DFT results

r2SCAN meta-GGA gives dissolved Ir in Os (P63/mmc) (remark: this method missed its lab check on differences between solutes) an equilibrium activation energy of diffusion by vacancies, from its most stable site of 6.33 eV.
r2SCAN meta-GGA gives dissolved Sc in Re (P63/mmc) (remark: this method missed its lab check on differences between solutes) an equilibrium activation energy of diffusion by vacancies, from its most stable site of 4.36 eV.
RPBE on r²SCAN geometries gives dissolved Na in Hf (P63/mmc) (remark: the same calculation in r2SCAN missed its lab check on differences between solutes) an equilibrium activation energy of diffusion by vacancies, from its most stable site of 3.08 eV.
optB86b-vdW on r²SCAN geometries gives calcium impurity atoms dissolved in Ir (Fm-3m, #225) (remark: the same calculation in r2SCAN missed its lab check on differences between solutes) an equilibrium activation energy of diffusion by vacancies, from its most stable site of 3.87 eV.
RPBE on r²SCAN geometries gives bismuth impurity atoms dissolved in W (Im-3m, #229) (remark: the same calculation in r2SCAN missed its lab check on differences between solutes) an equilibrium activation energy of diffusion by vacancies, from its most stable site of 4.32 eV.